First-principles data

When a complex of Li incorporated on the Zn sublattice and W incorporated on the In sublattice (Li_{Zn}–W_{In}) in InGaZnO4 [P2/m] (Ga and Zn ordered in rows, charge 0, spin 1, on the In site with 6 O at a mean 2.19 Å, about C1 symmetry, nucleus: In with 6 O at 2.14 to 2.23 Å, 3.33 Å from the atom with the most spin, mean of 2 alike) is calculated with HSE06 (remark: sensitive to the k-mesh; the isotropic part lacks core polarization), the isotropic hyperfine coupling constant a_iso for ¹¹⁵In is 228 MHz and the ¹¹⁵In anisotropic HF coupling A_aniso (A∥ = A_iso + 2A_aniso) is 2.55 MHz.